First-principles data

Crystal  Case  Functional  Remark  Result
amorphous InGaZnO4 (a-InGaZnO4)  O atom (neighbours Ga at 1.91 Å (which has 5 O), In at 2.16 Å (5 O), In at 2.17 Å (5 O), In at 2.22 Å (6 O)), quenched structure 4, no defects  r2SCAN ΔSCF  not checked against measurements; a learned potential made the glass  O 1s core-level binding energy shift relative to the O average in the defect-free film 0.14 eV
SiO2(101) (α-cristobalite, single SiOH: 4.9 nm⁻²)  O atom (bonded to C and Al; accepting 2 H bonds from O) of intact adsorbed AlMe2(OiPr), adsorption density 0.61 nm⁻²  r2SCAN ΔSCF on r2SCAN+rVV10 geometries  not checked against measurements  ΔBE(O 1s) vs. O bonded to C and Al in AlMe2(OiPr)(g) 0.06 eV; initial-state part of the O 1s shift (relative to O bonded to C and Al in gaseous AlMe2(OiPr)) 0.88 eV; final-state (screening) part of the O 1s shift (relative to O bonded to C and Al in gaseous AlMe2(OiPr)) -0.82 eV